DD-PBE0 on HSE06 geometries gives a Cu-on-Ga substitution (CuGa) in beta-gallium oxide (charge 0, spin 1, on the Ga site with 6 O at a mean 2.00 Å, about Cs symmetry, nucleus: Cu with 6 O at 1.94 to 2.05 Å, part of the defect and with the most spin) (remark: transition-metal guests' couplings missed their lab check; much of the isotropic part may be the PAW potential's error; the orbital term is left out, and may be large) a Fermi contact contribution to the ⁶³Cu hyperfine coupling of -299 MHz. r²SCAN on HSE06 geometries predicts that a Cu-on-Hf substitution (CuHf) in ordered Hf₀.₅Zr₀.₅O₂ [Pc] (polar orthorhombic phase, Hf and Zr in alternate (001) planes, charge +1, spin 2, about C1 symmetry, nucleus: Cu with 6 O at 1.94 to 2.22 Å, part of the defect and with the most spin) (remark: transition-metal guests' couplings missed their lab check; this charge is never the stable one; a lower, rearranged state exists; much of the isotropic part may be the PAW potential's error; the orbital term is left out, and may be large) has a Fermi contact contribution to the ⁶³Cu hyperfine coupling of -144 MHz. r²SCAN on HSE06 geometries predicts that a substitutional Cu atom (CuSi) in diamond cubic silicon [Fd-3m] (charge +1, spin 1, about C3v symmetry, nucleus: Cu with 4 Si at 2.35 to 2.42 Å, part of the defect and with the most spin) (remark: transition-metal guests' couplings missed their lab check; the ground state is unsure; much of the isotropic part may be the PAW potential's error; the orbital term is left out, and may be large) has a Fermi contact contribution to the ⁶³Cu hyperfine coupling of -51.0 MHz. DD-PBE0 on HSE06 geometries predicts that a N-on-O substitution next to Cu at an interstitial site (N_O–Cuᵢ) in alpha-quartz silica [P3₂21] (charge +2, spin 1, about C1 symmetry, nucleus: Cu with 1 N at 1.85 Å and 2 O at 1.91 to 2.21 Å, part of the defect, 1.85 Å from the atom with the most spin) (remark: transition-metal guests' couplings missed their lab check; much of the isotropic part may be the PAW potential's error; the orbital term is left out, and may be large) has a Fermi contact contribution to the ⁶³Cu hyperfine coupling of 167 MHz. r²SCAN on HSE06 geometries gives a Cu-on-Ti substitution (CuTi) in anatase titanium dioxide (charge -1, spin 1, about D2d symmetry, nucleus: Cu with 6 O at 1.96 to 1.99 Å, part of the defect and with the most spin) (remark: transition-metal guests' couplings missed their lab check; much of the isotropic part may be the PAW potential's error; the orbital term is left out, and may be large) a Fermi contact contribution to the ⁶³Cu hyperfine coupling of -228 MHz. PBEsol on HSE06 geometries gives a Cu-on-Al substitution (CuAl) in sapphire (alumina) (charge +1, spin 1/2, about C1 symmetry, nucleus: Cu with 6 O at 1.86 to 1.99 Å, part of the defect and with the most spin) (remark: transition-metal guests' couplings missed their lab check; much of the isotropic part may be the PAW potential's error; the orbital term is left out, and may be large) a Fermi contact contribution to the ⁶³Cu hyperfine coupling of -181 MHz. DD-PBE0 on HSE06 geometries predicts that a Cu-on-Zn substitution next to an O monovacancy (CuZn–VO) in wurtzite zinc oxide (charge +2, spin 1/2, about Cs symmetry, nucleus: Cu with 3 O at 1.85 to 1.89 Å, part of the defect and with the most spin) (remark: transition-metal guests' couplings missed their lab check; much of the isotropic part may be the PAW potential's error; the orbital term is left out, and may be large) has a Fermi contact contribution to the ⁶³Cu hyperfine coupling of -243 MHz. r²SCAN on HSE06 geometries predicts that a Cu-on-Ti substitution (CuTi) in tetragonal strontium titanate (charge -1, spin 1, about C1 symmetry, nucleus: Cu with 6 O at 1.97 to 2.00 Å, part of the defect and with the most spin) (remark: transition-metal guests' couplings missed their lab check; much of the isotropic part may be the PAW potential's error; some of the distortion may be the host's own; the orbital term is left out, and may be large) has a Fermi contact contribution to the ⁶³Cu hyperfine coupling of -237 MHz. PBEsol on HSE06 geometries predicts that a Cu-on-Zr substitution (CuZr) in monoclinic zirconia (charge +1, spin 1, about C1 symmetry, nucleus: Cu with 4 O at 1.80 to 1.84 Å, part of the defect, 1.84 Å from the atom with the most spin) (remark: transition-metal guests' couplings missed their lab check; a lower, rearranged state exists) has a Fermi contact contribution to the ⁶³Cu hyperfine coupling of -35.9 MHz and a ⁶³Cu anisotropic hyperfine constant b (A∥ = a + 2b) of 13.0 MHz. DD-PBE0 on HSE06 geometries predicts that a Cu-on-Ge substitution (CuGe) in rutile germanium dioxide (charge -1, spin 1, about D2h symmetry, nucleus: Cu with 6 O at 1.94 to 1.96 Å, part of the defect and with the most spin) (remark: transition-metal guests' couplings missed their lab check; much of the isotropic part may be the PAW potential's error; the orbital term is left out, and may be large) has a Fermi contact contribution to the ⁶³Cu hyperfine coupling of -274 MHz.